Calculated properties

Task: estimate the r²SCAN ΔSCF on r²SCAN+rVV10 geometries result for a C atom (in a molecule with no bond to the surface; bonded to H and 2 O) of intact adsorbed HCOOH on α-cristobalite SiO2(101) with 4.9 single silanols per nm² (coverage 0.61 per nm²) (remark: its lab check passed, but had no case like this; less sure, as electrons probably drifted into a level that the hole pulls down).
Answer: C 1s core ionization energy (relative to the vacuum level of the surface with no adsorbate, calibrated using one experimental peak) 295.54 eV

Q: What does optB88-vdW//rev-vdW-DF2 give for the reaction cyclo[C(CF3)CHC(CF3)OSiHO]* → SiHOC(CF3)(CHC(CF3)(O))* on Rh(111) (remark: not checked against measurements)?
A: The Δ<sub>r</sub>E for separately adsorbed species is 0.47 eV.

Q: What does GGA-PBEsol give for Zn on Ir's site next to a vacancy of Ir in fcc Ir (space group Fm-3m) (in the lowest form on its migration path) (remark: this method missed its lab check)?
A: The P<sub>min</sub>, lowest principal value of the elastic dipole tensor P<sub>ij</sub> (P > 0 for expansion) is -13.6 eV, the second-largest principal component of the elastic dipole tensor (positive if the defect expands the lattice) is -13.6 eV and the largest principal value of the elastic dipole tensor (positive for lattice expansion) is -12.0 eV.

Q: What does r²SCAN give for a Ga atom (bonded to 4 O; 2.42 Å from the defect) at interstitial H (charge -1; as a hydroxyl; nearest metals Zn at 2.1 Å, Ga at 2.4 Å, In at 2.5 Å, Zn at 2.6 Å and Zn at 2.7 Å) in glassy InGaZnO<sub>4</sub> (remark: not checked against measurements; a learned potential made the glass; metals trap two of the electrons, and in HSE06 such forms are almost never as stable as charge +1; includes a lasting rearrangement of the glass; without the cell's charged background, about 0.2 eV higher per unit of positive charge; with the core hole its sign may differ)?
A: The Ga 1s binding energy shift without final-state effects, relative to the Ga average in the defect-free film is 0.21 eV and the initial-state Ga 1s core-level binding energy shift relative to the same atom in the defect-free structure is 0.26 eV.